When Sn on Si's site next to Zn on Si's site in diamond cubic Si in Fd-3m (charge -1, spin 1/2, about C3v symmetry, nucleus: Si with 4 Si at 2.35 to 2.36 Å, 5.89 Å from the atom with the most spin, mean of 3 alike) is calculated with PBEsol on HSE06 geometries (remark: the isotropic part lacks core polarization), the ²⁹Si a_iso is -16.2 MHz and the A_dip(²⁹Si) (A∥ = A_iso + 2A_dip) is -3.89 MHz.